Simulation summary

formula  symmetry  theory  remark  energy of mixing from BaBr2 and BaCl2 in the P-62m structure [meV/atom]
Ba3 Br2 Cl4  Amm2  revPBE0  doubtful: it includes the strain energy of another functional's geometry  27.65
Ba3 Br1 Cl5  Amm2  HSE06 hybrid DFT  doubtful: it includes the strain energy of another functional's geometry  17.20